Compound, Space group, Case, Functional, Remark, Result
trigonal ordered Sn₀.₂₅Si₁.₇₅GeC, P3m1, under 20 GPa, r²SCAN, "doubtful: the cells may differ in a second way, such as a distortion that only some of them made, so their differences needn't come from the stated change", electronic density of states near the Fermi level (within about 0.4 eV) 0.245 states/eV per atom
orthorhombic Ni₄AuCuSn₂, Amm2, -0.5% [100] uniaxial strain, GGA-PBEsol, -, volume per atom 13.6 Å^3/atom